Calculated properties

r²SCAN+U predicts that perovskite CrErO3 has an average Bader charge of Er of 2.20 e, an average Bader charge of Cr of 1.85 e and an average Bader charge of O of -1.35 e.
r²SCAN gives Rb3NaHg2H8 (rubidium sodium mercury hydride) [P-3m1] an average Bader charge of Rb of 0.81 e, an average Bader charge of Na of 0.83 e, an average Bader charge of Hg of 0.10 e and an average Bader charge of H of -0.44 e.
r²SCAN+U predicts that Ag2MnPuO6 (silver manganese plutonium oxide) [P-1] has an average Bader charge of Ag of 0.76 e, an average Bader charge of Mn of 1.90 e, an average Bader charge of Pu of 2.70 e and an average Bader charge of O of -1.02 e.
r²SCAN+rVV10 gives Na3Nd2DyTe6 (sodium neodymium dysprosium telluride) [C2/m] an average Bader charge of Na of 0.86 e, an average Bader charge of Nd of 1.77 e, an average Bader charge of Dy of 1.79 e and an average Bader charge of Te of -1.32 e.
r²SCAN+U predicts that TlGaUCl6 (thallium gallium uranium chloride) [P-31c] has an average Bader charge of Tl of 0.81 e, an average Bader charge of Ga of 0.78 e, an average Bader charge of U of 2.43 e and an average Bader charge of Cl of -0.67 e.
r²SCAN predicts that the W-Mo compound WMo2 [I4/mmm] has an average Bader charge of W of -0.10 e and an average Bader charge of Mo of 0.05 e.
r²SCAN gives Sr2InTaO6 [I4/m] an average Bader charge of Sr of 1.64 e, an average Bader charge of In of 1.99 e, an average Bader charge of Ta of 3.00 e and an average Bader charge of O of -1.38 e.
r²SCAN gives Ca4ScMg5 [P4/mmm] an average Bader charge of Ca of 1.19 e, an average Bader charge of Sc of 0.77 e and an average Bader charge of Mg of -1.11 e.
r²SCAN predicts that the Ta-Au compound TaAu4 [I4/mmm] has an average Bader charge of Ta of 1.24 e and an average Bader charge of Au of -0.31 e.
r²SCAN predicts that the Fe-Pt-Cu compound FePt3Cu2 [Cmmm] has an average Bader charge of Fe of 0.95 e, an average Bader charge of Pt of -0.56 e and an average Bader charge of Cu of 0.36 e.
r²SCAN gives the La-Pb compound La5Pb3 [P63/mcm] an average Bader charge of La of 1.17 e and an average Bader charge of Pb of -1.95 e.
r²SCAN+U predicts that LiMnF4 (lithium manganese fluoride) [P21/c] has an average Bader charge of Li of 0.93 e, an average Bader charge of Mn of 2.05 e and an average Bader charge of F of -0.74 e.